Simulation summary

According to r2SCAN meta-GGA, orthorhombic ScSiTc₂ (#63) has a density of 7.24 g/cm³, a cohesive energy of 5.82 eV/atom and a states at Fermi level of 0.97 per eV per atom.
At the r2SCANh level, LiCuMgS2 (P21/m) shows a volume of 15.7 Å³ per atom.
At the PBEsol+U+V (U and V by linear response) level, rhombohedral Cr₄F₁₂Rb₃ (#148) (element: Cr) shows a largest moment of an atom by PBEsol+U+V of 3.14 μB.
At the r2SCAN meta-GGA level, rhombohedral F₆TaTl (#148) shows a theoretical least direct gap of 5.48 eV.
At the r2SCAN meta-GGA level, rhombohedral F₃W (#167) shows a bulk modulus of 30 GPa.
At the PBEsol against the same mixture level, tetragonal In₂NaPS₂ (#119) (compare: mixture) shows an energy in PBEsol above the mixture of its competing phases of 55 meV per atom.
According to rev-vdW-DF2, SbBO3 (Pc) has a formation energy of -1.89 eV per atom.
According to r2SCAN+U, tetragonal AuF₃V₂ (#139) has a spin polarisation of a current along its best direction of 0.0 %, a largest altermagnetic splitting of 0.00 eV, a mean altermagnetic splitting of 0.000 eV and a lead of the best altermagnetic order over the best other of -1.4 meV per magnetic atom.